Calculated properties

## h-BN, N_B-H_i associate, at the measured lattice, charge 0, spin 1/2, about Cs symmetry, nucleus: B with 3 N at 1.42 to 1.46 Å, 2.92 Å from the atom with the most spin, mean of 2 alike
r²SCAN on HSE06 geometries results
remark: in a test radical the isotropic part was over 25% off the all-electron value
isotropic hyperfine parameter a for ¹¹B: -0.11 MHz
dipolar hyperfine coupling T of ¹¹B (A∥ = a_iso + 2T): 0.76 MHz